First-principles data

crystal & case & functional & remark & infrared intensity per cell for polarization perpendicular to the surface [km/mol] \\
\hline
otherwise H-covered Si(001)-2×1 & band of the umbrella of GeH3 bonded to Si (2 modes per cell) at the reacting site after the step Ge2H6(g) → GeH3* + GeH3* (at the two atoms of one dimer (bare Si and bare Si)), 2.4 nm² cell & PBEsol & not checked against measurements; the product may have lower forms & 130 \\